Computed values

AuAlI4 [No. 82] | r2SCAN (remark: doubtful) | hole eff. mass (directional harmonic avg.): 1.157 m_0
TaNbNi2 [No. 123] | PET-OMAD-S (machine-learned potential) | VRH shear modulus G: 65.47 GPa | isotropic Young's modulus in the Voigt–Reuss–Hill (VRH) scheme: 177.0 GPa | elastic tensor component C11: 286.3 GPa | elastic tensor component C12: 144.1 GPa | elastic tensor component C13: 160.0 GPa | elastic tensor component C33: 294.4 GPa
V5Al [Cmmm], at 20 GPa | HSE06 | atomic volume: 12.3 Å³ per atom
Hf2ZrGa3 [No. 65], biaxially strained by +2.25% in the (001) plane | optB88-vdW | density of states N(E) averaged over approximately EF ± 0.2 eV: 0.737 states/eV per atom | strain energy Es: 10.48 meV per atom | mean in-plane stress σ∥ (positive = tensile): 3.801 GPa
BaCdCu2Zn [No. 22] | HSE06 | atomic volume: 22.7 Å³ per atom
Cs2NaCdF6 [No. 225], biaxially strained by +3.6% in the (001) plane | PET-MAD-S 1.6 (machine-learned potential) | atomic volume: 18.4 Å³ per atom
WPt3S8 [No. 164] | PET-OMat-S (machine-learned potential) (remark: doubtful: it includes the strain energy of another functional's geometry) | ΔEf: -0.37 eV per atom
AgMgZn4 [No. 174] | MS2 | theoretical E_gap: 0.00 eV
K3Sc3Se2STe3 [Cm], -0.8% uniaxial strain along [100] | r2SCAN | atomic volume: 28.5 Å³ per atom
platinum ditelluride (PtTe2) [No. 164], ε_[11-20] = -0.5%, uniaxial | r2SCAN-L | density of states N(E) averaged over approximately EF ± 0.2 eV: 0.393 states/eV per atom | mean magnitude of the group velocity on the Fermi surface: 4.732 10⁵ m/s | strain energy Es: 0.181 meV per atom | σ_uniaxial (tensile > 0): -0.469 GPa
GaAl2PAs2 [No. 119], biaxially strained by +1.2% in the (001) plane | r2SCAN | atomic volume: 22.3 Å³ per atom
AgHg2BSe4 [No. 82], biaxially strained by +0.8% in the (001) plane | optPBE-vdW (remark: without LO-TO splitting) | highest optical phonon frequency at Γ: 496 cm^-1
CuO [F-43m], +2.4% uniaxial strain along [110], other dimensions held | r2SCAN | density of states N(E) averaged over approximately EF ± 0.2 eV: 1.184 states/eV per atom | mean magnitude of the group velocity on the Fermi surface: 2.786 10⁵ m/s | strain energy Es: 3.931 meV per atom | σ_uniaxial (tensile > 0): 4.675 GPa
PbMg3TeSSe2 [No. 8] | r2SCAN | mass density: 4.268 g/cm³ | mean distance to the closest neighbouring atom: 2.595 Å | unit-cell edge length a: 8.426 Å | cell length b: 8.855 Å | c-axis lattice parameter: 6.285 Å | β (conventional cell): 97.28 deg
HfNb2MoO6 [No. 146], lattice parameters set to HfV2MoO6 values | PBEsol (remark: doubtful: the cells may be in different spin or electronic states, so their differences needn't come from the stated change; without LO-TO splitting) | highest optical phonon frequency at Γ: 697 cm^-1
Ti2GaS [No. 160] | PBEsol | Debye temperature derived from elastic moduli: 461.0 K